Calculations on hexagonal close-packed iridium (+3.6% biaxial strain in the (11-20) plane, other dimensions held) with PBEsol yield a D(E) averaged from about 0.2 eV below to about 0.2 eV above EF of 1.318 states/eV per atom, an average Fermi velocity of 4.915 10⁵ m/s, a strain energy of 92.94 meV atom⁻¹ and an avg. in-plane stress (+ = tension) of 26.53 GPa. Calculations on Mo4B2SnGe (P-6m2) with LDA yield a D(E) averaged from about 0.2 eV below to about 0.2 eV above EF of 0.498 states/eV per atom. Calculations on ZrCuAl2 (P4/mmm) with PBEsol yield a D(E) averaged from about 0.2 eV below to about 0.2 eV above EF of 0.394 states/eV per atom, an average Fermi velocity of 5.447 10⁵ m/s, a Hill shear modulus of 77.19 GPa, a polycrystalline Young's modulus (Hill) of 190.6 GPa, a stiffness matrix element C11 of 201.7 GPa and a stiffness matrix element C12 of 79.98 GPa. With HSE06+D3(BJ), we obtain for TaO2 (P-3m1) a D(E) averaged from about 0.2 eV below to about 0.2 eV above EF of 0.462 states/eV per atom and an average Fermi velocity of 4.715 10⁵ m/s. Calculations on Zr2NbS3Te3 (Cm) with LDA yield a D(E) averaged from about 0.2 eV below to about 0.2 eV above EF of 0.493 states/eV per atom. With PBEsol, we obtain for GeNb3C3Sn (Amm2) a D(E) averaged from about 0.2 eV below to about 0.2 eV above EF of 0.393 states/eV per atom, a Hill shear modulus of 28.14 GPa, a polycrystalline Young's modulus (Hill) of 78.82 GPa, a Poisson's ratio (Voigt–Reuss–Hill average) of 0.401, a longitudinal wave velocity of the polycrystalline aggregate of 5.177 km/s and a vt (polycrystal) of 2.107 km/s. Calculations on In2AlSe2P2 (C2/m) with r2SCAN yield a D(E) averaged from about 0.2 eV below to about 0.2 eV above EF of 0.384 states/eV per atom. Calculations on CdPt4 (R-3m) with HSE06 yield a D(E) averaged from about 0.2 eV below to about 0.2 eV above EF of 0.828 states/eV per atom. With r2SCAN, we obtain for In2TiAlSb2P2 (P1) a D(E) averaged from about 0.2 eV below to about 0.2 eV above EF of 0.140 states/eV per atom, a DOS spin polarization near EF of 99.88 % and a maximum local spin moment of 0.831 Bohr magnetons. Calculations on Zr2Te (P63/mmc) with HSE06 yield a D(E) averaged from about 0.2 eV below to about 0.2 eV above EF of 0.342 states/eV per atom. With rVV10, we obtain for MoSbBi (I4/mmm) (+0.5% biaxial strain in the (001) plane) a D(E) averaged from about 0.2 eV below to about 0.2 eV above EF of 0.583 states/eV per atom, a strain energy of 0.448 meV atom⁻¹ and an avg. in-plane stress (+ = tension) of 0.474 GPa. With r2SCAN+SOC, we obtain for Mg6ZnSn (Amm2) a D(E) averaged from about 0.2 eV below to about 0.2 eV above EF of 0.347 states/eV per atom.